Calculated properties

[PET-OMat-S (machine-learned potential)] Pt2PdNi6 (P42/mnm), Zn substituting for Pd, 1 in 4: substitution energy E_sub = -0.71 eV
[GGA-PBEsol] ScHfGe4 (Amm2), (010)-oriented surface, 11.4 Å thin film: surface energy γ = 1.73 J m-2
[DFT-LDA] Al4NPAs2 (Pmm2), C substituting for N, site fraction 1/4: density of states within about 0.4 eV of the Fermi energy = 0.164 states/eV per atom
[PET-MAD-S 1.6 (machine-learned potential)] Hf2ZrVN4 (R3m) (remark: without LO-TO splitting): ω_max(Γ) = 590 cm^-1
[HSE] IrNi3CuAl5 (P4mm), neutral vacant Ni site (next to 8 Al), 40-atom cell, chemical potentials of the pure elements (remark: doubtful: it includes the strain energy of another functional's geometry): defect formation energy = 1.25 eV
[r²SCAN+rVV10] V11Co (Immm), (001)-oriented surface, 18.4 Å thin film: surface energy γ = 3.20 J m-2
[HSE] Pd2Te (I4/mmm), (001)-oriented surface, 8.2 Å thin film: E_vac − EF = 4.46 eV
[r²SCAN+D3(BJ)] Hf3PtS4Te4 (P2/m), nanosheet, 1 monolayer: density of states within about 0.2 eV of the Fermi energy = 0.279 states/eV per atom